First-principles data

Crystal	Symmetry	System	Functional	Remark	Result
gas-phase dissociative ionization e⁻ + SbH2(OMe) → SbH2 + OCH3⁺ (rearranged) + 2 e⁻	-	-	B2GP-PLYP-D3(BJ)//ωB97X-D3(BJ)	not checked against measurements	0 K thermochemical threshold energy 9.91 eV
one aluminum atom on a suspended hexagonal BN single layer with a four-atom nanopore centred on a missing B site, its three neighbours also missing	-	-	HSE06+rVV10 on r2SCAN+rVV10 geometries	not checked against measurements	Eb for penetration through the sheet, from the landing site 1.78 eV
O-terminated TiN(111) with 1 ML O on the sites of the next N layer and H on 1/3 of the O atoms	-	reaction O-H* + Hf(NMe2)4 → O-Hf(NMe2)3* + HNMe2 (Hf(NMe2)4 = tetrakis(dimethylamido)hafnium) at a full inhibitor layer of trimethoxy(propyl)silane (bound by Si(nPr)(OMe)3 + H* → SiC5H13O2* + CH4O; 1.8 per nm²), lateral cell area 1.62 nm², under 10 Pa of gas	transition-state theory on rev-vdW-DF2//r2SCAN+rVV10	not checked against measurements; a surface atom is drawn up, over an unknown barrier; an unconfirmed saddle; with estimated vibrations	common logarithm of the rate coefficient for the reverse process (per second) at 250 °C 9.0
c-ZrO2 (110) slab in vacuum (Fm-3m, 3 cation layers)	-	bare slab, symmetry preserved	r2SCAN+rVV10	not checked against measurements; keeps its phase only while its symmetry is held	⟨M–O⟩ bond length of 3-coordinated surface O atoms 2.19 angstrom; mean net Bader charge of surface O coordinated to 3 metal atoms -1.33 e
amorphous oxide of Ga and Zn in the atomic ratio 5:1	-	Zn atom (bonded to 4 O; 3.50 Å from the defect) at interstitial H (charge +1; as a hydroxyl; nearest metals Ga at 2.5 Å, Zn at 2.6 Å, Ga at 2.8 Å, Ga at 3.4 Å and Zn at 3.5 Å)	DFT (r2SCAN)	not checked against measurements; a learned potential made the glass; includes a lasting rearrangement of the glass; without the cell's charged background, about 0.2 eV higher per unit of positive charge; with the core hole its sign may differ	initial-state chemical shift of the Zn 1s binding energy from its mean in the defect-free film 0.84 eV; initial-state Zn 1s core-level binding energy shift relative to the same atom in the defect-free structure 0.28 eV
gaseous InMe2(NHtBu)	-	name: (tert-butylamido)dimethylindium	ωB97M-V//ωB97X-D3(BJ)	not checked against measurements	vertical ionization potential 7.86 eV; ionization energy (adiabatic) 7.24 eV; adiabatic electron affinity (AEA) 0.27 eV; VDE (anion) 1.06 eV
planar-constrained hexagonal h-AlN with 50% of the cations replaced by Sc	-	on a wurtzite-phase (0001) template at -2% epitaxial strain, single quasirandom Al24Sc24N48 supercell	DFT (r2SCAN)	not checked against measurements	lattice constant a 3.309 angstrom; c 4.568 angstrom
Pca2₁ Hf0.5Zr0.5O2:N (6.25% anion-site substitution, 3.12% of O sites vacant for charge compensation)	-	unstressed, one Hf16Zr16O58N4 SQS, +P to −P along the lowest unconstrained path located, 32 f.u. switched	DFT-LDA	not checked against measurements	polarization reversal barrier 46.8 meV per formula unit
amorphous InGaZnO4	-	Zn atom (bonded to 5 O; 2.88 Å from the defect) at interstitial H (charge -1; as a hydroxyl; nearest metals Zn at 2.4 Å, Zn at 2.4 Å, Zn at 2.4 Å, Zn at 2.9 Å and Zn at 3.0 Å)	HSE06 on r2SCAN geometries	such values missed their lab check; a learned potential made the glass; metals trap two of the electrons, and in HSE06 such forms are almost never as stable as charge +1; includes a lasting rearrangement of the glass	⁶⁷Zn quadrupolar coupling constant C_Q -17.3 MHz
RuCp2 adsorbed on bare β-Si3N4(0001)	-	molecular adsorption, coverage 0.67 nm⁻²	rev-vdW-DF2//r2SCAN+rVV10	not checked against measurements; partly dissociated, with a bond stretched by over 18%; the surface is metastable, as it has a lower form	adsorption energy E_ads (negative = exothermic) -2.41 eV
HfBr2 adsorbed on the Hf/N-terminated HfN(100) surface	-	-	rev-vdW-DF2	-	nearest surface N distance from adsorbate Hf 2.08 angstrom; minimum Hf-Hf bond length between adsorbate and surface 3.11 angstrom; nearest surface Hf distance from adsorbate Br 2.84 angstrom; r(Hf–Br) within the adsorbate 2.59 angstrom
Σ3 (112) symmetric tilt grain boundary about the [1-10] axis in CsCl-type NiAl, with Sn substituting for Al	-	solute coverage of 1.24 nm⁻²	DFT (PBEsol)	not checked against measurements	segregation energy at the most favorable site relative to the corresponding bulk NiAl site, negative if segregating -0.31 eV
tantalum monocarbide	Fm-3m, cubic	B interstitial defect (B_i), energetically preferred site, surrounded by 3 C and 1 Ta, B chemical potential from rhombohedral α-B	r2SCAN+rVV10 on rescaled r2SCAN geometries	not checked against measurements	dissolution energy neglecting zero-point vibrations 3.99 eV
low-cristobalite SiO2(101) (single-silanol coverage: 4.9 nm⁻²)	-	band of the umbrella of CH3 bonded to Si (mixed with the rock of CH3 bonded to N; 2 modes per cell) at the reacting site after the step O-H* + SiMe2(NMe2)2 → O-SiMe2(NMe2)* + HNMe2, in-plane cell area of 1.6 nm²	DFT (PBEsol)	not checked against measurements; the product may have lower forms	infrared intensity I⊥ (per cell, field perpendicular to the surface plane) 29 km/mol
amorphous In-Zn oxide (In:Zn = 1:1)	-	O atom (bonded to 3 In and 1 Zn; 2.67 Å from the defect) at an O vacancy holding two H (charge +2; as one H on metal and a hydroxyl; the missing O was bonded to 3 In and 1 Zn; nearest metals Zn at 1.9 Å, In at 2.2 Å, In at 2.2 Å, In at 2.7 Å and Zn at 3.3 Å)	DFT (r2SCAN)	not checked against measurements; a learned potential made the glass; the structure isn't a minimum in HSE06; without the cell's charged background, about 0.2 eV higher per unit of positive charge; with the core hole its sign may differ	initial-state chemical shift of the O 1s binding energy from its mean in the defect-free film 0.33 eV; initial-state O 1s core-level binding energy shift relative to the same atom in the defect-free structure 0.40 eV
gaseous Hf(CH2SiMe3)Cl3	-	name: trichloro(trimethylsilylmethyl)hafnium	binary-encounter-Bethe (BEB) theory on Hartree-Fock orbitals with an ωB97M-V threshold	not checked against measurements; Hartree-Fock's electronic state may differ from DFT's	peak electron-impact TICS 26.6 Å²; electron energy at the ionization cross section maximum 72 eV
layered hexagonal (held flat) GaN with Sr on 8.33% of the cation sites and Zr on 8.33% of the cation sites	-	stress-free, one quasi-random Ga40Sr4Zr4N48 cell	HSE06 on r2SCAN+rVV10 geometries	not checked against measurements	energy relative to the wurtzite phase 385.8 meV per formula unit
alpha-Al2O3	R-3c	interstitial C, charge +1, spin 1/2, about C1 symmetry, nucleus: Al with 5 O at 1.80 to 2.06 Å and 1 C at 1.86 Å, 1.86 Å from the atom with the most spin	hybrid DFT (HSE06)	this charge is never the stable one; the isotropic part lacks core polarization	smallest-magnitude principal value of the ²⁷Al hyperfine tensor -17.3 MHz; ²⁷Al principal hyperfine constant Aii (middle in magnitude) -24.8 MHz; largest-magnitude principal value of the ²⁷Al hyperfine tensor -27.3 MHz
reaction RuCl2* + H* → RuCl* + HCl* on the Ru(0001) surface	-	-	rev-vdW-DF2	this method missed its lab check; only an estimate, as no saddle converged	activation energy relative to the separately adsorbed reactants 1.82 eV
AlN(10-10), with one NH2 on each top Al and one H on each top N	-	reaction N-AlMeCl* + NH2 → N-AlCl(CH2)* + NH3 (hydrogen abstraction by a radical; following N-H* + AlMe2Cl → N-AlMeCl* + CH4; the grafted Al is bonded to one N and one NH2 of the surface), 0.93 nm² cell	transition-state theory on HSE06-D3(BJ)//r2SCAN+rVV10	not checked against measurements	base-10 logarithm of the forward reaction rate (s⁻¹ per vacant site) for the gaseous reactant at 1 Torr and 100 °C 3.0; base-10 logarithm of the forward reaction rate (s⁻¹ per vacant site) for the gaseous reactant at 1 Torr and 200 °C 3.0; base-10 logarithm of the forward reaction rate (s⁻¹ per vacant site) for the gaseous reactant at 1 Torr and 300 °C 3.0; base-10 logarithm of the forward reaction rate (s⁻¹ per vacant site) for the gaseous reactant at 1 Torr and 400 °C 3.0; common logarithm of the rate coefficient in s⁻¹ for reaction from the adsorbed state at T = 100 °C 9.3; common logarithm of the rate coefficient in s⁻¹ for reaction from the adsorbed state at T = 200 °C 9.6
titanium disilicide	Fddd, orthorhombic	vacancy-mediated migration of Pd, on the Si sublattice, in a pair with one Si vacancy, cell setting with a < b < c	RPBE on r2SCAN geometries	not checked against measurements; an upper bound; activation energies built on it missed their lab check	migration barrier within the (001) plane 1.08 eV; upper bound on the barrier to 3D long-range migration, Em 1.11 eV; highest transition-state energy among the impurity hops, referenced to the ground-state impurity–vacancy complex 0.93 eV
[AlF4(H2O)2]⁻(aq) → [AlF4(H2O)]⁻(aq) step (octahedral → TBP, both in the singlet state)	-	H₂O(l) used to balance the equation	LC-ωPBE-D3(BJ)/SMD//B3LYP-D4 with no outer waters	not checked against measurements	standard Gibbs energy change (ΔG°, 25 °C) -14.6 kJ/mol
the reactant complex of the gas-phase reaction MoO2Br2 + HOSiH2OSiH2OH → MoO2(OSiH2OSiH2OH)Br + HBr	-	singlet; path: proton relay through the neighboring OH; second reactant: a molecular model of a pair of neighbouring silanols; surface modeled: silica	ωB97X-D3(BJ)	-	S − S(separated reactants) at 298 K and 1 bar -213.5 J/(mol K); additional inter-reactant Mo–O bond distance 2.40 angstrom; Mo-O Mayer bond order (extra bond between the reactants) 0.22; Hirshfeld group charge Q of the atoms originating from the first reactant -0.14 e
zinc-blende Ge0.5Si0.5	-	Ge-site Zn (Zn_Ge), ordered structure, -2 charge state, defect concentration 1×10²⁰ cm⁻³, electron-phonon scattering neglected	r2SCAN + T-matrix and Boltzmann transport	this method missed its lab check on dopants that give free carriers; the real, disordered material conducts heat much less well	average phonon-defect scattering rate at 0.5 THz due to force-constant changes only 0.0053 ns⁻¹; average phonon-defect scattering rate at 1 THz due to force-constant changes only 0.085 ns⁻¹; average phonon-defect scattering rate at 1.5 THz due to force-constant changes only 0.48 ns⁻¹; average phonon-defect scattering rate at 2 THz due to force-constant changes only 2.5 ns⁻¹; average phonon-defect scattering rate at 3 THz due to force-constant changes only 46 ns⁻¹; average phonon-defect scattering rate at 4 THz due to force-constant changes only 34 ns⁻¹